Simulation summary

NbIr in P4/mmm, Y substituting for Ir, 1 in 16 / r2SCAN / unit-cell parameter a: 2.893 Å / lattice constant c: 3.885 Å / average distance from the dopant site to its 12 nearest neighbors: 2.976 Å / change in cell volume per atom: 2.662 %
KCuZrSe$_{3}$ in Cmcm, $\mathrm{Bi_{Se}}$ center (3-fold site), 1 in 18 / r2SCAN / unit-cell parameter a: 3.887 Å / b-axis length: 14.88 Å / lattice constant c: 10.25 Å / average distance from the dopant site to its 3 nearest neighbors: 2.859 Å / change in cell volume per atom: 1.412 %
CaVB$_{4}$ in P6/mmm / r2SCAN / unit-cell parameter a: 3.042 Å / lattice constant c: 7.240 Å / theoretical density: 3.842 g/cm^3 / average nearest-neighbor distance: 2.014 Å / shortest interatomic distance: 1.756 Å
TaMo$_{3}$Se$_{8}$ in P-6m2, $\mathrm{Br_{Se}}$ center (site 4 of 4), 1 in 24 / r2SCAN+D3(BJ) / unit-cell parameter a: 3.347 Å / lattice constant c: 25.82 Å / average distance from the dopant site to its 3 nearest neighbors: 2.631 Å / change in cell volume per atom: 0.017 %